Computed values

formula, space group, method, result
tetragonal Y10Sn4C3, I4/mmm, r2SCAN, formation energy from the elements -0.81 eV atom⁻¹
monoclinic Hf3O3N2, Cm, r2SCAN, shear modulus of elasticity 81.0 GPa; Young modulus 213 GPa; Poisson's ratio (μ) 0.32; density 9.08 g/cm³; bulk modulus 194 GPa; universal elastic anisotropy (AU) 0.78
monoclinic LiBa2GaO4, P21/m, r2SCAN, minimum Li–O interatomic distance 1.84 Å; minimum Ga–O interatomic distance 1.85 Å; minimum Ba–O interatomic distance 2.70 Å
monoclinic Na3Cd2SbO6, C2/m, r2SCAN, minimum Sb–O interatomic distance 2.01 Å; minimum Cd–O interatomic distance 2.31 Å; minimum Na–O interatomic distance 2.35 Å
hexagonal Ba4Nd4Zn3PtO15, P63mc, r2SCAN, me* 5.80 m_e
cuprosklodowskite (CuU2Si2O10(OH)2·6H2O), -, HSE06, calculated VBM–CBM gap 4.14 eV
tetragonal TaNbMnRu, P4mm, r2SCAN, bulk modulus 253 GPa
K2PaS3, C2/m, r²SCAN+rVV10, cell volume per atom 27.8 Å³ per atom
Y7Mg2Co2, Imm2, r2SCAN, formation energy from the elements -0.01 eV atom⁻¹
orthorhombic NiPd6Au5, Immm, r2SCAN, calculated band gap in the presence of spin-orbit coupling 0.00 eV
monoclinic V6O5F19, Cm, HSE06, magnitude of the largest V magnetic moment within atomic spheres 0.74 μB
monoclinic Au2Se3, C2/c, r²SCAN+rVV10, average partial charge on gold by Bader partitioning 0.16 e; average partial charge on selenium by Bader partitioning -0.11 e
AlWO4, C2/m, r²SCAN+U, energy separation between the two highest valence bands 0.72 eV
PaHI2, P63/mmc, HSE06, calculated VBM–CBM gap 0.38 eV
monoclinic Au4InSn3, P2/c, r2SCAN, number of 5s electrons per tin atom in filled states 1.7; centre of gravity of the occupied Sn 5s states with respect to the Fermi energy -6.98 eV; number of 5p electrons per tin atom in filled states 2.5; centre of gravity of the occupied Sn 5p states with respect to the Fermi energy -3.47 eV
monoclinic Ba4MgU3O12, C2/m, r²SCAN+U, formation energy from the elements -3.40 eV atom⁻¹